r²SCAN+rVV10//rev-vdW-DF2 run on CH3CNCH3* dissociation to CH3NCCH2* + H* on the Al3Sc(111) surface exposing both Al and Sc (remark: the same calculation in rev-vdW-DF2 missed its lab check) finished: reaction barrier measured from the adsorbed reactant = 0.89 eV
r²SCAN run on alpha-quartz SiO2 [P3221], N on O's site next to interstitial H, charge +1, C1 symmetry, local vibrational mode: the only one, mainly a stretch of N-H finished: 1D anharmonic fundamental frequency along this mode = 3179 cm-1, first-overtone band position including anharmonicity = 6202 cm-1, anharmonic fundamental frequency with H replaced by D = 2353 cm-1, anharmonic H/D frequency ratio = 1.351, percentage change in wavenumber from harmonic to anharmonic = -4.5 %
scalar-relativistic PBE0 run on neutral Ta atom interacting with a neutral W atom in vacuum, lowest state identified, spin-unrestricted SCF (remark: unlike r2SCAN's) finished: number of unpaired electrons (n_α − n_β) at r = 0.45 Å = 3, number of unpaired electrons (n_α − n_β) at r = 0.5 Å = 3
r²SCAN run on amorphous GaZnO_x (Ga/Zn = 5/1), O atom (bonded to 3 Ga and 1 Zn; to 2 Ga and 1 Zn without the defect; 2.50 Å from the defect) at interstitial H (charge -1; as H on metal; nearest metals Ga at 1.7 Å, Ga at 2.0 Å, Ga at 2.5 Å, Zn at 2.9 Å and Ga at 3.1 Å) (remark: such values missed their lab check; a learned potential made the glass; usually not the lowest form at this charge) finished: ¹⁷O quadrupole coupling constant (C_Q) = 3.64 MHz, η (EFG) = 0.84